formula & system & functional & Si–S nearest-neighbour bond length for charge +1 [Å] & displacement of Si from the lattice site in charge state +1 [Å] & Si–S nearest-neighbour bond length for charge -1 [Å] & displacement of Si from the lattice site in charge state -1 [Å] \\
\hline
stibnite diantimony trisulfide & Si substituting for Sb (Si$_\text{Sb}$), on the 4c site with 5 S neighbours at a mean 2.70 Å & hybrid DFT (HSE06) & 2.10 & 1.06 & 2.27 & 0.17 \\